Calculated properties

An F atom (in F3Si; bonded to Si; one of 3 alike) of reacted SiF4 (split into F3Si (on O) and F (on Si)) on dehydrated amorphous SiO₂ surface exposing strained silicon atoms and bearing 1.4 free OH groups per square nanometer (adsorbate coverage of 0.69 per nm²) was studied in r2SCAN on r2SCAN+rVV10 geometries (remark: one small patch, and a learned potential made the glass; the surface is metastable, as it has a lower form; other products may be lower), where its ground-state Bader charge of F equals -0.83 e, its Bader charge of F with the core hole (hole charge included) equals -0.01 e, its core-hole-induced increase in the adsorbate's Bader electron count (overestimates CT) equals 0.10 and its initial-state ΔBE(F 1s) range across like atoms (max − min) equals 0.23 eV. Within r2SCAN on r2SCAN+rVV10 geometries, an F atom (bonded to Hf of the surface) of reacted XeF2 (split into Xe (with no bond to the surface) and 2 × F (on Hf)) on amorphous HfO2 with 6.7 OH per nm² (coverage 0.84 per nm²) (remark: one small patch, and a learned potential made the glass; other products may be lower) is found to have a ground-state Bader charge of F of -0.74 e, a Bader charge of F with the core hole (hole charge included) of 0.02 e and a core-hole-induced increase in the adsorbate's Bader electron count (overestimates CT) of 0.24. An F atom (bonded to Al of the surface) of reacted XeF2 (split into Xe (with no bond to the surface) and 2 × F (on Al)) on Al₂O₃ (amorphous, 7.2 surface OH per nm²) (adsorbate coverage of 0.90 per nm²) was studied in r2SCAN on r2SCAN+rVV10 geometries (remark: one small patch, and a learned potential made the glass; the surface is metastable, as it has a lower form; other products may be lower), where its ground-state Bader charge of F equals -0.86 e, its Bader charge of F with the core hole (hole charge included) equals 0.01 e and its core-hole-induced increase in the adsorbate's Bader electron count (overestimates CT) equals 0.12. An F atom (bonded to Hf; accepting an H bond from O; one of 3 alike) of intact adsorbed HfF4 on TiN(111), with a full layer of O in the places of the next N, and H on one O in three (coverage 1.08 per nm²) was studied in r2SCAN on r2SCAN+rVV10 geometries (remark: an idealized termination), where its ground-state Bader charge of F equals -0.71 e, its Bader charge of F with the core hole (hole charge included) equals 0.02 e and its core-hole-induced increase in the adsorbate's Bader electron count (overestimates CT) equals 0.33. Within r2SCAN on r2SCAN+rVV10 geometries, an F atom (bonded to Ta, and to Al of the surface; one of 2 alike) of intact adsorbed TaF5 on clean (110)-oriented NiAl surface (adsorbate coverage of 1.08 per nm²) is found to have a ground-state Bader charge of F of -0.86 e, a Bader charge of F with the core hole (hole charge included) of -0.10 e and a core-hole-induced increase in the adsorbate's Bader electron count (overestimates CT) of 0.47. An F atom (in C2H2F3O2; bonded to C; one of 3 alike) of reacted CF3COOH (turned into C2H2F3O2 (with H from the slab, on Ru)) on Ru(0001), with a full layer of H in fcc hollows (coverage 0.99 per nm²) was studied in r2SCAN on r2SCAN+rVV10 geometries (remark: other products may be lower), where its ground-state Bader charge of F equals -0.66 e, its Bader charge of F with the core hole (hole charge included) equals 0.06 e, its core-hole-induced increase in the adsorbate's Bader electron count (overestimates CT) equals 0.28 and its initial-state ΔBE(F 1s) range across like atoms (max − min) equals 0.06 eV. The O–O complex (O_F–O_F) in α-CaF₂ (charge 0, atom: F with 4 Ca at 2.30 to 2.46 Å, 3.1 Å from the defect) was studied in r²SCAN, where its ground-state Bader charge of F equals -0.85 e and its F Bader charge variation ΔQ with respect to the perfect lattice equals 0.00 e. An F atom (bonded to Zn of the surface) of intact adsorbed ClF3 on pristine surface of amorphous InGaZnO₄ (adsorbate coverage of 0.86 per nm²) was studied in r2SCAN on r2SCAN+rVV10 geometries (remark: one small patch, and a learned potential made the glass; partly dissociated, with a bond stretched by over 18%; at best metastable, as a reacted form is lower), where its ground-state Bader charge of F equals -0.63 e, its Bader charge of F with the core hole (hole charge included) equals 0.00 e and its core-hole-induced increase in the adsorbate's Bader electron count (overestimates CT) equals 0.27. Within r²SCAN, F interstitial migration in Al (Fm3̄m, cubic) (highest saddle point along the three-dimensional migration path, F with 2 Al in its first coordination shell) is found to have a q_Bader(F) of -1.06 e and a F Bader volume of 10.7 Å³. Within r2SCAN on r2SCAN+rVV10 geometries, an F atom (in F2N; bonded to N; one of 2 alike) of reacted NF3 (split into F2N (on Si) and F (on Si)) on H-capped Si(111) with H bonded 1:1 to the top-layer Si atoms (adsorbate coverage of 0.87 per nm²) (remark: other products may be lower; less sure, as electrons probably drifted into a level that the hole pulls down) is found to have a Bader charge of F with the core hole (hole charge included) of 0.16 e and a core-hole-induced increase in the adsorbate's Bader electron count (overestimates CT) of 0.33. Within r2SCAN on r2SCAN+rVV10 geometries, a surface F atom (bonded to Hf of the adsorbate; accepting an H bond from N; 0.6 Å above the adsorbate-free surface's top heavy atom) beside reacted Hf(OMe)4 (turned into C4H12FHfO4 (with F from the slab, on Si)) on β-Si3N4(0001) with 6.0 F and 6.0 NH per nm² (adsorbate coverage of 0.67 per nm²) (remark: other products may be lower) is found to have a ground-state Bader charge of F of -0.76 e and a Bader charge of F with the core hole (hole charge included) of 0.00 e. Interstitial F in diamond-cubic Ge (Fd-3m) (at the measured lattice, charge +1, atom: F with 2 Ge at 1.90 Å, part of the defect) was studied in r²SCAN, where its ground-state Bader charge of F equals -0.76 e. An F atom (bonded to S, and to Rh of the surface; one of 2 alike) of intact adsorbed SF4 on adsorbate-free Rh (111) facet (adsorbate coverage of 1.01 per nm²) was studied in r2SCAN on r2SCAN+rVV10 geometries, where its ground-state Bader charge of F equals -0.61 e, its Bader charge of F with the core hole (hole charge included) equals -0.01 e and its core-hole-induced increase in the adsorbate's Bader electron count (overestimates CT) equals 0.59. Within r2SCAN on r2SCAN+rVV10 geometries, an F atom (in F4S, which has no bond to the surface; bonded to S; F-S 1.69 Å; one of 2 alike) of reacted SF6 (split into F4S (with no bond to the surface) and 2 × F (on Si)) on Si0.5Ge0.5(100)-(2×1), with one H on each dimer atom (coverage 0.82 per nm²) (remark: one random arrangement of the alloy; other products may be lower) is found to have a ground-state Bader charge of F of -0.67 e and an initial-state ΔBE(F 1s) range across like atoms (max − min) of 0.18 eV. F migration by the interstitial mechanism in TaC (Fm-3m) (at rest F takes a site of C and pushes that atom out, at the highest saddle for diffusion in three dimensions, F next to 1 C and 3 Ta, host C displaced off the lattice sites) was studied in r²SCAN, where its q_Bader(F) equals -0.80 e and its F Bader volume equals 7.6 Å³. An F atom (in CF2; bonded to C; one of 2 alike) of reacted CF3 (split into CF2 (on Co and Si) and F (on Si)) on clean CoSi₂(111) surface with Si–Co–Si trilayer termination (adsorbate coverage of 0.91 per nm²) was studied in r2SCAN on r2SCAN+rVV10 geometries (remark: other products may be lower), where its ground-state Bader charge of F equals -0.67 e, its Bader charge of F with the core hole (hole charge included) equals 0.02 e and its core-hole-induced increase in the adsorbate's Bader electron count (overestimates CT) equals 0.67. Within r2SCAN on r2SCAN+rVV10 geometries, an F atom (in F5Mo; bonded to Mo, and to W of the surface; one of 4 alike) of the adsorbed product of the step MoF6 → MoF5* + F* on bare W(110) (coverage 0.88 per nm²) (remark: the product may have lower forms) is found to have a ground-state Bader charge of F of -0.69 e, a Bader charge of F with the core hole (hole charge included) of -0.04 e, a core-hole-induced increase in the adsorbate's Bader electron count (overestimates CT) of 0.59 and an initial-state ΔBE(F 1s) range across like atoms (max − min) of 0.12 eV. An F atom (bonded to Ti of the surface) of reacted F2 (split into 2 × F (on Ti)) on clean anatase TiO₂(101) (adsorbate coverage of 0.86 per nm²) was studied in r2SCAN on r2SCAN+rVV10 geometries (remark: other products may be lower), where its ground-state Bader charge of F equals -0.59 e, its Bader charge of F with the core hole (hole charge included) equals 0.05 e and its core-hole-induced increase in the adsorbate's Bader electron count (overestimates CT) equals 0.36. Within r2SCAN on r2SCAN+rVV10 geometries, an F atom (bonded to Si) of intact adsorbed SiF4 on adsorbate-free Mo (110) facet (adsorbate coverage of 0.89 per nm²) (remark: at best metastable, as a reacted form is lower) is found to have a ground-state Bader charge of F of -0.83 e, a Bader charge of F with the core hole (hole charge included) of -0.04 e and a core-hole-induced increase in the adsorbate's Bader electron count (overestimates CT) of 0.57. An interstitial F atom (Fᵢ) in Al₂Au (Fm3̄m, cubic) (other low-energy F position, CN = 2 (Al), 1.50 Å to the nearest regular Al lattice site) was studied in r²SCAN, where its q_Bader(F) equals -0.97 e and its F Bader volume equals 11.9 Å³. Within r2SCAN on r2SCAN+rVV10 geometries, an F atom (bonded to Al; one of 3 alike) of gaseous aluminium trifluoride (AlF3) (gas phase, single molecule) is found to have a ground-state Bader charge of F of -0.83 e and a Bader charge of F with the core hole (hole charge included) of 0.04 e. The H–F complex (Hᵢ–F_O) in C-type O₃Sc₂ (charge 0, atom: F with 4 Sc at 2.16 to 2.47 Å and 5 O at 2.68 to 2.76 Å, part of the defect) was studied in r²SCAN, where its ground-state Bader charge of F equals -0.84 e.